DFT results

ZnAuBa2 in Amm2
functional: r2SCAN meta-GGA
imaginary part of the interband dielectric function at 3 eV: 4.8
imaginary part of the interband dielectric function at 5 eV: 5.7

ZnTi5Sb3 in P63/mcm
functional: r2SCAN meta-GGA
imaginary part of the interband dielectric function at 3 eV: 11
imaginary part of the interband dielectric function at 5 eV: 12

Bi2PdRhSr in P21/m
functional: r2SCAN+rVV10
imaginary part of the interband dielectric function at 3 eV: 7.8
imaginary part of the interband dielectric function at 5 eV: 7.7

Ti8AlC4 in I4/m
functional: r2SCAN meta-GGA
imaginary part of the interband dielectric function at 0.5 eV: 45
imaginary part of the interband dielectric function at 0.75 eV: 36
imaginary part of the interband dielectric function at 1 eV: 31
imaginary part of the interband dielectric function at 1.25 eV: 20
imaginary part of the interband dielectric function at 1.5 eV: 19
imaginary part of the interband dielectric function at 2 eV: 16

Sn4Pd6La in P-6m2
functional: r2SCAN meta-GGA
imaginary part of the interband dielectric function at 0.5 eV: 97
imaginary part of the interband dielectric function at 0.75 eV: 53
imaginary part of the interband dielectric function at 1 eV: 34
imaginary part of the interband dielectric function at 1.25 eV: 25
imaginary part of the interband dielectric function at 1.5 eV: 17
imaginary part of the interband dielectric function at 2 eV: 17

FeCuP in P4/nmm
functional: r2SCAN meta-GGA
imaginary part of the interband dielectric function at 0.5 eV: 25
imaginary part of the interband dielectric function at 0.75 eV: 37
imaginary part of the interband dielectric function at 1 eV: 36
imaginary part of the interband dielectric function at 1.25 eV: 23
imaginary part of the interband dielectric function at 1.5 eV: 29
imaginary part of the interband dielectric function at 2 eV: 25

Al4AgPtSr2 in Amm2
functional: r2SCAN meta-GGA
imaginary part of the interband dielectric function at 3 eV: 11
imaginary part of the interband dielectric function at 5 eV: 4.7

Ga2PtNi3 in Cmmm
functional: r2SCAN meta-GGA
imaginary part of the interband dielectric function at 0.5 eV: 60
imaginary part of the interband dielectric function at 0.75 eV: 48
imaginary part of the interband dielectric function at 1 eV: 45
imaginary part of the interband dielectric function at 1.25 eV: 44
imaginary part of the interband dielectric function at 1.5 eV: 34
imaginary part of the interband dielectric function at 2 eV: 20

Al5IrNiSr in Imm2
functional: r2SCAN meta-GGA
imaginary part of the interband dielectric function at 0.5 eV: 66
imaginary part of the interband dielectric function at 0.75 eV: 37
imaginary part of the interband dielectric function at 1 eV: 35
imaginary part of the interband dielectric function at 1.25 eV: 31
imaginary part of the interband dielectric function at 1.5 eV: 23
imaginary part of the interband dielectric function at 2 eV: 14

BiNi2S in I-42d
functional: r2SCAN meta-GGA
imaginary part of the interband dielectric function at 3 eV: 12
imaginary part of the interband dielectric function at 5 eV: 5.9

Sn2CuIr in P-3m1
functional: r2SCAN meta-GGA
imaginary part of the interband dielectric function at 0.5 eV: 22
imaginary part of the interband dielectric function at 0.75 eV: 20
imaginary part of the interband dielectric function at 1 eV: 22
imaginary part of the interband dielectric function at 1.25 eV: 26
imaginary part of the interband dielectric function at 1.5 eV: 24
imaginary part of the interband dielectric function at 2 eV: 19

LaMgZnAl in F-43m
functional: r2SCAN meta-GGA
imaginary part of the interband dielectric function at 3 eV: 13
imaginary part of the interband dielectric function at 5 eV: 6.6

Al2Zn9Y3 in Immm
functional: r2SCAN meta-GGA
imaginary part of the interband dielectric function at 3 eV: 13
imaginary part of the interband dielectric function at 5 eV: 8.2

Ru6ScAs4 in P-6m2
functional: r2SCAN meta-GGA
imaginary part of the interband dielectric function at 3 eV: 15
imaginary part of the interband dielectric function at 5 eV: 10

β-Pt2Si
functional: r2SCAN meta-GGA
imaginary part of the interband dielectric function at 0.5 eV: 17
imaginary part of the interband dielectric function at 0.75 eV: 9.3
imaginary part of the interband dielectric function at 1 eV: 4.5
imaginary part of the interband dielectric function at 1.25 eV: 15
imaginary part of the interband dielectric function at 1.5 eV: 26
imaginary part of the interband dielectric function at 2 eV: 30

MoCrGa in I4mm
functional: r2SCAN meta-GGA
imaginary part of the interband dielectric function at 3 eV: 24
imaginary part of the interband dielectric function at 5 eV: 11

Al5Zn3 in P-1
functional: r2SCAN meta-GGA
imaginary part of the interband dielectric function at 3 eV: 7.4
imaginary part of the interband dielectric function at 5 eV: 1.5

GaPd7Te2 in I4/mmm
functional: r2SCAN meta-GGA
imaginary part of the interband dielectric function at 3 eV: 9.4
imaginary part of the interband dielectric function at 5 eV: 6.2

ZnNi3Mg2 in P63/mmc
functional: r2SCAN meta-GGA
imaginary part of the interband dielectric function at 3 eV: 11
imaginary part of the interband dielectric function at 5 eV: 4.7

Mg3Ca5 in P4/mmm
functional: r2SCAN meta-GGA
imaginary part of the interband dielectric function at 0.5 eV: 43
imaginary part of the interband dielectric function at 0.75 eV: 21
imaginary part of the interband dielectric function at 1 eV: 19
imaginary part of the interband dielectric function at 1.25 eV: 12
imaginary part of the interband dielectric function at 1.5 eV: 7.4
imaginary part of the interband dielectric function at 2 eV: 3.9

AuPd2Nb in Pm
functional: r2SCAN meta-GGA
imaginary part of the interband dielectric function at 0.5 eV: 25
imaginary part of the interband dielectric function at 0.75 eV: 23
imaginary part of the interband dielectric function at 1 eV: 24
imaginary part of the interband dielectric function at 1.25 eV: 30
imaginary part of the interband dielectric function at 1.5 eV: 31
imaginary part of the interband dielectric function at 2 eV: 30

InHg2Ca3 in P4/mmm
functional: r2SCAN meta-GGA
imaginary part of the interband dielectric function at 3 eV: 6.4
imaginary part of the interband dielectric function at 5 eV: 5.2

Al4Au3MgBa2 in P-4m2
functional: r2SCAN meta-GGA
imaginary part of the interband dielectric function at 0.5 eV: 74
imaginary part of the interband dielectric function at 0.75 eV: 38
imaginary part of the interband dielectric function at 1 eV: 23
imaginary part of the interband dielectric function at 1.25 eV: 20
imaginary part of the interband dielectric function at 1.5 eV: 22
imaginary part of the interband dielectric function at 2 eV: 14

Mg2PdSn2 in I41/amd
functional: r2SCAN meta-GGA
imaginary part of the interband dielectric function at 0.5 eV: 46
imaginary part of the interband dielectric function at 0.75 eV: 31
imaginary part of the interband dielectric function at 1 eV: 21
imaginary part of the interband dielectric function at 1.25 eV: 16
imaginary part of the interband dielectric function at 1.5 eV: 17
imaginary part of the interband dielectric function at 2 eV: 37